Simulation summary

With r²SCAN+rVV10, we obtain for Rb$_{2}$MnU$_{2}$S$_{6}$ [C2/m] a mean Bader basin volume (Rb) of 28.3 Å³, a mean Bader basin volume (Mn) of 12.4 Å³, a mean Bader basin volume (U) of 19.5 Å³ and a mean Bader basin volume (S) of 31.8 Å³.

With DFT-r2SCAN, we obtain for Sc$_{4}$CoCu$_{2}$Al [R$\bar{3}$m] a reflectance (450 nm) of 45 %, a reflectance (550 nm) of 44 %, a reflectance (633 nm) of 46 % and a reflectance (650 nm) of 46 %.

With r²SCAN+rVV10, we obtain for Cs$_{8}$Sb$_{2}$Se [Immm] a hole mass (along b) of 0.66 m_e, a hole mass (along a) of 1.4 m_e and a hole mass (along c) of 3.9 m_e.

Calculations on VSbF10 [P-1] with r²SCAN+rVV10 yield a field gradient Vzz (V) of -9.11 ×10²¹ V/m², a field gradient's asymmetry (V) of 0.29, a quadrupole coupling size (V) of 11.5 MHz, a highest NQR line (V) of 2.43 MHz, a field gradient Vzz (Sb) of -8.06 ×10²¹ V/m² and a field gradient's asymmetry (Sb) of 0.64.

Calculations on AcScIrO$_{6}$ [P312] with DFT-r2SCAN yield an energy above hull of 9 meV/atom, a cohesive energy of 5.99 eV/atom, a density of 7.10 g/cm³ and a formation energy with spin-orbit coupling of -2.471 eV/atom.

Calculations on ScHfIn2 [Cmmm] with DFT-r2SCAN yield a states at Fermi level with spin-orbit coupling of 0.51 per eV per atom.

Calculations on C$_{14}$H$_{12}$BrNO [P$\bar{1}$] with r²SCAN+rVV10 yield an elastic constant (C44) of 3.5 GPa, an elastic constant (C55) of 7.0 GPa, an elastic constant (C66) of 5.1 GPa, an elastic constant (C14) of 0.8 GPa, an elastic constant (C15) of 0.3 GPa and an elastic constant (C16) of 2.6 GPa.

With DFT-r2SCAN, we obtain for MnPd$_{2}$Cu$_{2}$Au [Pmc2$_{1}$] a calculated band gap of 0.0 eV.